ωB97M-V//ωB97X-D3(BJ) gives gaseous NiCl(OH2) (name: aquachloronickel) (remark: not checked against measurements; a ground state's spin is unsure) an adiabatic electron affinity (optimised anion fragmented but still loosely held together) of 0.62 eV.
PBE0-D3(BJ) predicts that gaseous MoHCl3(PMe3)2 has a relative energy of the broken-symmetry singlet (triplet = 0) of 25.4 kJ mol⁻¹.